Calculated properties

crystal  symmetry  case  method  remark  result
epsilon-hafnium(II) hydride  -  -  PBEsol + Boltzmann transport with electron-phonon scattering  the same calculation in r2SCAN missed its lab check on Hall coefficients for a constant mean free path  ordinary weak-field Hall coefficient at 295 K (negative if electron-like) (field along a) -5.61 ×10⁻¹⁰ m³/C; ordinary weak-field Hall coefficient at 295 K (negative if electron-like) (field along c) -11.8 ×10⁻¹⁰ m³/C; ordinary weak-field Hall coefficient at 295 K (negative if electron-like) (averaged over directions) -7.68 ×10⁻¹⁰ m³/C; phonon-limited Hall mobility at 295 K (from the means over directions) 66 cm²/(V s)
Y3Cu4Ge4  Immm  r2SCAN structure, axes a < b < c  PBEsol + Boltzmann transport with a constant relaxation time  the same calculation in r2SCAN missed its lab check on Hall coefficients for a constant mean free path; so anisotropic that a polycrystal's value can lie far from the mean  ordinary weak-field Hall coefficient at 295 K (negative if electron-like) (field along a) 6.17 ×10⁻¹⁰ m³/C; ordinary weak-field Hall coefficient at 295 K (negative if electron-like) (field along b) 0.266 ×10⁻¹⁰ m³/C; ordinary weak-field Hall coefficient at 295 K (negative if electron-like) (field along c) 9.16 ×10⁻¹⁰ m³/C; ordinary weak-field Hall coefficient at 295 K (negative if electron-like) (averaged over directions) 5.20 ×10⁻¹⁰ m³/C
PdGa5  I4/mcm  r2SCAN structure  HSE06 + Boltzmann transport with a constant mean free path  the same calculation in r2SCAN missed its lab check; so anisotropic that a polycrystal's value can lie far from the mean  ordinary weak-field Hall coefficient at 295 K (negative if electron-like) (field along a) 2.75 ×10⁻¹⁰ m³/C; ordinary weak-field Hall coefficient at 295 K (negative if electron-like) (field along c) 1.45 ×10⁻¹⁰ m³/C; ordinary weak-field Hall coefficient at 295 K (negative if electron-like) (averaged over directions) 2.32 ×10⁻¹⁰ m³/C
HfSiSe  P4/nmm  r2SCAN structure  HSE06 + Boltzmann transport with a constant relaxation time  the same calculation in r2SCAN missed its lab check on Hall coefficients for a constant mean free path; so anisotropic that a polycrystal's value can lie far from the mean  ordinary weak-field Hall coefficient at 295 K (negative if electron-like) (field along a) -13.6 ×10⁻¹⁰ m³/C; ordinary weak-field Hall coefficient at 295 K (negative if electron-like) (field along c) 3.21 ×10⁻¹⁰ m³/C; ordinary weak-field Hall coefficient at 295 K (negative if electron-like) (averaged over directions) -7.97 ×10⁻¹⁰ m³/C
CaCdPb  P-62m  r2SCAN structure  LAK + Boltzmann transport with a constant mean free path  the same calculation in r2SCAN missed its lab check; a component's sign depends on the scattering that is assumed  ordinary weak-field Hall coefficient at 295 K (negative if electron-like) (field along a) -26.7 ×10⁻¹⁰ m³/C; ordinary weak-field Hall coefficient at 295 K (negative if electron-like) (field along c) -23.6 ×10⁻¹⁰ m³/C; ordinary weak-field Hall coefficient at 295 K (negative if electron-like) (averaged over directions) -25.7 ×10⁻¹⁰ m³/C
La₂Sn₅  Cmmm, #65  r2SCAN structure, axes a < c < b  r2SCAN + spin-orbit coupling + Boltzmann transport with a constant mean free path  the same calculation in r2SCAN missed its lab check; a component's sign depends on the scattering that is assumed; so anisotropic that a polycrystal's value can lie far from the mean  ordinary weak-field Hall coefficient at 295 K (negative if electron-like) (field along a) 3.02 ×10⁻¹⁰ m³/C; ordinary weak-field Hall coefficient at 295 K (negative if electron-like) (field along b) 0.095 ×10⁻¹⁰ m³/C; ordinary weak-field Hall coefficient at 295 K (negative if electron-like) (field along c) 15.1 ×10⁻¹⁰ m³/C; ordinary weak-field Hall coefficient at 295 K (negative if electron-like) (averaged over directions) 6.06 ×10⁻¹⁰ m³/C
Zr2Ni7  C2/m  r2SCAN structure, axes a < c < b  r2SCAN + spin-orbit coupling + Boltzmann transport with a constant relaxation time  the same calculation in r2SCAN missed its lab check on Hall coefficients for a constant mean free path  ordinary weak-field Hall coefficient at 295 K (negative if electron-like) (averaged over directions) 2.38 ×10⁻¹⁰ m³/C
ZrOs  Pm-3m  r2SCAN structure  HSE06 + Boltzmann transport with a constant relaxation time  the same calculation in r2SCAN missed its lab check on Hall coefficients for a constant mean free path  ordinary weak-field Hall coefficient at 295 K (negative if electron-like) 6.39 ×10⁻¹⁰ m³/C
AgMo₆Se₈  R-3, #148  r2SCAN structure  r2SCAN + Boltzmann transport with a constant mean free path  this method missed its lab check  ordinary weak-field Hall coefficient at 295 K (negative if electron-like) (field along a) -1.66 ×10⁻¹⁰ m³/C; ordinary weak-field Hall coefficient at 295 K (negative if electron-like) (field along c) -6.15 ×10⁻¹⁰ m³/C; ordinary weak-field Hall coefficient at 295 K (negative if electron-like) (averaged over directions) -3.16 ×10⁻¹⁰ m³/C
SrNi₂Ge  P6₃/mmc, #194  r2SCAN structure  HSE06 + Boltzmann transport with a constant mean free path  the same calculation in r2SCAN missed its lab check; so anisotropic that a polycrystal's value can lie far from the mean  ordinary weak-field Hall coefficient at 295 K (negative if electron-like) (field along a) -1.38 ×10⁻¹⁰ m³/C; ordinary weak-field Hall coefficient at 295 K (negative if electron-like) (field along c) 0.588 ×10⁻¹⁰ m³/C; ordinary weak-field Hall coefficient at 295 K (negative if electron-like) (averaged over directions) -0.727 ×10⁻¹⁰ m³/C
K  Fm-3m  r2SCAN structure  HSE06 + Boltzmann transport with a constant mean free path  the same calculation in r2SCAN missed its lab check  ordinary weak-field Hall coefficient at 295 K (negative if electron-like) -4.80 ×10⁻¹⁰ m³/C
SrAlGe  P-6m2  r2SCAN structure  r2SCAN + Boltzmann transport with a constant relaxation time  this method missed its lab check on Hall coefficients for a constant mean free path; the lattice has imaginary phonons at 295 K in one or more functionals; the mean Hall coefficient's sign depends on the scattering that is assumed  ordinary weak-field Hall coefficient at 295 K (negative if electron-like) (field along a) 0.596 ×10⁻¹⁰ m³/C; ordinary weak-field Hall coefficient at 295 K (negative if electron-like) (field along c) -0.369 ×10⁻¹⁰ m³/C; ordinary weak-field Hall coefficient at 295 K (negative if electron-like) (averaged over directions) 0.274 ×10⁻¹⁰ m³/C
Cd₃In  Pm-3m, #221  r2SCAN structure  LAK + Boltzmann transport with a constant relaxation time  the same calculation in r2SCAN missed its lab check on Hall coefficients for a constant mean free path; the lattice has imaginary phonons at 295 K in one or more functionals  ordinary weak-field Hall coefficient at 295 K (negative if electron-like) -0.619 ×10⁻¹⁰ m³/C
Os₂Al₃  I4/mmm, #139  r2SCAN structure  PBEsol + Boltzmann transport with a constant relaxation time  the same calculation in r2SCAN missed its lab check on Hall coefficients for a constant mean free path; so anisotropic that a polycrystal's value can lie far from the mean  ordinary weak-field Hall coefficient at 295 K (negative if electron-like) (field along a) 2.68 ×10⁻¹⁰ m³/C; ordinary weak-field Hall coefficient at 295 K (negative if electron-like) (field along c) 4.57 ×10⁻¹⁰ m³/C; ordinary weak-field Hall coefficient at 295 K (negative if electron-like) (averaged over directions) 3.31 ×10⁻¹⁰ m³/C
NaPd3O4  Pm-3n  r2SCAN structure  LAK + Boltzmann transport with a constant mean free path  the same calculation in r2SCAN missed its lab check  ordinary weak-field Hall coefficient at 295 K (negative if electron-like) 1.29 ×10⁻¹⁰ m³/C
Nb₇B₆C₃  Cmmm, #65  r2SCAN structure, axes a < c < b  r2SCAN + Boltzmann transport with a constant mean free path  this method missed its lab check; so anisotropic that a polycrystal's value can lie far from the mean  ordinary weak-field Hall coefficient at 295 K (negative if electron-like) (field along a) -4.80 ×10⁻¹⁰ m³/C; ordinary weak-field Hall coefficient at 295 K (negative if electron-like) (field along b) -7.83 ×10⁻¹⁰ m³/C; ordinary weak-field Hall coefficient at 295 K (negative if electron-like) (field along c) -3.30 ×10⁻¹⁰ m³/C; ordinary weak-field Hall coefficient at 295 K (negative if electron-like) (averaged over directions) -5.31 ×10⁻¹⁰ m³/C